We ran r²SCAN+U on Ni3Pt4O8 (P-1) and found that its volume is 11 Å3/atom.
We ran r²SCAN+U on Ca2VO4 (I4/mmm) and found that its E_f is -3.0 eV atom⁻¹.
We ran DFT-r2SCAN on WIrAl2 (P4/nmm) and found that its density is 12.30 g/cm^3, its energy above the convex hull of competing phases is 136 meV atom⁻¹, its E_coh is 6.09 eV atom⁻¹ and its total density of states (TDOS) at E_F is 0.12 per eV per atom.
When FeCrO3F3 (C2/m) is calculated with DFT-PBE, the density is 2.26 g/cm^3, the energy above the convex hull of competing phases is 1 meV atom⁻¹ and the E_coh is 4.66 eV atom⁻¹.
We ran r²SCAN+rVV10 on Li3LaBi2 (P-3m1) and found that its E_f is -0.9 eV atom⁻¹.
When Ge2Sb2TeI5 (P3m1) is calculated with DFT-HSE06, the calculated band gap is 0.5 eV.
When Zr3Os4Si2 (P-6) is calculated with DFT-PBE, the volume is 16 Å3/atom.
When Na2BaFeO5 (P4/nmm) is calculated with r²SCAN+U, the maximum on-site magnetic moment is 2.32 μB, the volume magnetization μ_0M is 0.00 T and the energy of the lowest non-ferromagnetic order relative to the ferromagnetic state is -15 meV per magnetic atom.
When Sr2AgSb (Fm-3m) is calculated with DFT-r2SCAN, the net magnetic moment μ is 0.0 Bohr magnetons per atom.
We ran r²SCAN+U on NiCrF6 (R-3) and found that its density is 4.00 g/cm^3 and its energy above the convex hull of competing phases is -41 meV atom⁻¹.
When RbBBrF3 (C2/m) is calculated with DD-r²SCANH with spin-orbit coupling, the calculated band gap is 9.2 eV.
We ran DFT-PBE on RbMnO2 (Pnma) and found that its density is 4.03 g/cm^3 and its E_coh is 4.30 eV atom⁻¹.
We ran r²SCAN+U on KLi3U4O12 (Im-3) and found that its compression modulus is 108 GPa.
We ran DFT-r2SCAN on Th3PaO8 (Cmmm) and found that its density is 10.09 g/cm^3 and its E_coh is 8.00 eV atom⁻¹.
We ran r²SCAN+rVV10 on CsKAu2 (Fm-3m) and found that its net magnetic moment μ is 0.0 Bohr magnetons per atom.
When KCaOs4P4 (Cmmm) is calculated with r²SCAN+rVV10, the volume is 18 Å3/atom.
We ran DFT-r2SCAN on LiCo4Be2B (I4/mmm) and found that its net magnetic moment μ is 0.6 Bohr magnetons per atom.
When ErIr2B2 (Fddd) is calculated with DFT-PBE, the E_f is -0.7 eV atom⁻¹.
We ran DFT-r2SCAN on TaV2C2P (P6_3/mmc) and found that its compression modulus is 247 GPa.
When LuNiGe2 (Immm) is calculated with DFT-r2SCAN, the elastic shear modulus is 60.6 GPa and the elastic modulus is 155 GPa.
When CsPO3 (Pnma) is calculated with r²SCAN+rVV10, the density is 3.71 g/cm^3, the energy above the convex hull of competing phases is 19 meV atom⁻¹ and the E_coh is 5.05 eV atom⁻¹.
We ran DFT-PBE on MgCuAl2 (Cmcm) and found that its compression modulus is 79 GPa.
When ReMnSi (P-3m1) is calculated with DFT-r2SCAN, the density is 11.47 g/cm^3, the energy above the convex hull of competing phases is 69 meV atom⁻¹, the E_coh is 5.38 eV atom⁻¹ and the total density of states (TDOS) at E_F is 0.38 per eV per atom.
When RbOH·2H2O (P4mm) is calculated with r²SCAN+rVV10, the calculated minimum vertical gap between the valence and conduction bands is 5.46 eV.
When CsCdI3 (R-3m) is calculated with r²SCAN+rVV10 (remark: the crystal is unstable), the reaction energy for loss of iodine as a solid is 0.97 eV atom⁻¹.
We ran r²SCAN+rVV10 on Au2TeS2 (P2/c) and found that its E_f is 0.0 eV atom⁻¹.
When TaReTe2 (P-6) is calculated with r²SCAN+rVV10, the net magnetic moment μ is 0.0 Bohr magnetons per atom.
We ran DFT-r2SCAN on BaSiB2O6 (P2_1/c) and found that its calculated band gap is 6.0 eV.
When SrTh2I6 (C2/m) is calculated with r²SCAN+rVV10, the calculated band gap is 0.5 eV.
We ran r²SCAN+rVV10 on YAuCl6 (C2) and found that its exfoliation energy (E_exf) is 11.2 meV Å⁻².
We ran r²SCAN+rVV10 on RaTcI6 (R-3m) and found that its E_f is -0.8 eV atom⁻¹.
When ScCoAl (Pnma) is calculated with DFT-r2SCAN, the volume is 15 Å3/atom.